Simulation summary

Within DFT-PBEsol, BaIrPb in P4/nmm (at 4 GPa) is found to have an average DOS within approximately ±0.2 eV of the Fermi level of 0.707 states/eV per atom. Nb$_6$GaBi in Pm$\bar{3}$ was studied in AM05 (remark: doubtful: the average over energy may be far from the value at the Fermi level itself, and can even change the other way), where its average DOS within approximately ±0.2 eV of the Fermi level equals 1.432 states/eV per atom. InB$_3$N$_3$P in Amm2 was studied in DFT-PBEsol, where its average DOS within approximately ±0.2 eV of the Fermi level equals 0.323 states/eV per atom. CaAuAs in P-6m2 (-1.2% uniaxial strain along [1-100]) was studied in DFT-HSE06, where its average DOS within approximately ±0.2 eV of the Fermi level equals 0.172 states/eV per atom and its ⟨v$_F$⟩ equals 5.885 10⁵ m/s. Ba$_2$PtNiO$_6$ in R$\bar{3}$ (using the Sr$_2$PtNiO$_6$ cell parameters) was studied in AM05, where its average DOS within approximately ±0.2 eV of the Fermi level equals 0.865 states/eV per atom, its spin polarisation in the vicinity of the Fermi level equals -13.23 % and its highest spin magnetic moment among all atomic sites equals 0.576 μB. CoPtAl$_2$ in P2$_1$ (uniaxial strain ε = -0.75% along [100]) was studied in DFT-r2SCAN, where its average DOS within approximately ±0.2 eV of the Fermi level equals 0.215 states/eV per atom, its spin polarisation in the vicinity of the Fermi level equals -10.31 % and its highest spin magnetic moment among all atomic sites equals 1.175 μB. Within DFT-PBEsol, La$_2$Pt$_3$Ag$_3$ in Amm2 is found to have an average DOS within approximately ±0.2 eV of the Fermi level of 0.488 states/eV per atom. AlCo$_3$ in Pm$\bar{3}$m (120° magnetic order) was studied in vdW-DF2, where its average DOS within approximately ±0.2 eV of the Fermi level equals 1.868 states/eV per atom, its ⟨v$_F$⟩ equals 1.659 10⁵ m/s, its highest spin magnetic moment among all atomic sites equals 0.035 μB and its total energy relative to the calculation initialised with parallel magnetic moments equals 53.01 meV per Co atom. As$_4$Te$_3$ in R$\bar{3}$m was studied in DFT-r2SCAN, where its average DOS within approximately ±0.2 eV of the Fermi level equals 0.068 states/eV per atom. Os4FeGa5 in P4/mmm (+0.8% biaxial strain in the (110) plane) was studied in DFT-PBEsol, where its average DOS within approximately ±0.2 eV of the Fermi level equals 0.858 states/eV per atom, its spin polarisation in the vicinity of the Fermi level equals -16.62 %, its highest spin magnetic moment among all atomic sites equals 1.129 μB, its elastic strain energy equals 2.158 meV per atom and its ⟨σ$_∥$⟩ (tension positive) equals 3.293 GPa. Within vdW-DF3-opt1, Zr3Rh2Ga4 in P-6 (at 4 GPa) is found to have an average DOS within approximately ±0.2 eV of the Fermi level of 0.343 states/eV per atom. Within DFT-r2SCAN, Y$_2$ZnIn in Amm2 is found to have an average DOS within approximately ±0.2 eV of the Fermi level of 0.836 states/eV per atom, a ⟨v$_F$⟩ of 3.219 10⁵ m/s and a ΔE relative to P4/mmm of 42.62 meV per atom.